First-principles data

## AsPS4 (No. 2)
r²SCAN+rVV10 results
volume per atom: 24 A^3/atom